Simulation summary

Crystal & System & Functional & Remark & Result \\
\hline
tin-doped ZrO2 in the polar Pca2_1 phase, Sn on 6.25% of cation sites & clamped to the polar phase's (111) plane at 0% biaxial strain, in its own lowest orientation, one quasi-random Zr30Sn2O64 cell & r2SCAN+rVV10 & - & mean qB(Sn) 2.60 e; mean qB(Zr) 2.69 e; mean qB(O) -1.34 e \\
GB diffusion of Zn in fcc Rh, Σ9 (221)[1-10] symmetric tilt boundary & - & DFT-PBEsol & the same calculation in r2SCAN missed its lab check & segregation energy relative to the most stable site in bulk Rh (negative = favourable) -0.12 eV \\